Ti2Fe3Al [P63/mmc]
functional: r2SCAN
volume: 14 Å³/atom

Cu3CdAs4 [I-42m]
functional: r2SCAN+rVV10
volume: 21 Å³/atom

NaMoAsS [R3m]
functional: r2SCAN+rVV10
volume: 18 Å³/atom

NaAgXeO2 [P-1]
functional: r2SCAN
volume: 25 Å³/atom

In2B3 [C2/m]
functional: r2SCAN
volume: 16 Å³/atom

Au4S [P-43m]
functional: r2SCAN+rVV10
volume: 20 Å³/atom

Li4O3 [R3m]
functional: r2SCAN
volume: 8 Å³/atom

Zn3In2O4 [R-3m]
functional: r2SCAN
volume: 13 Å³/atom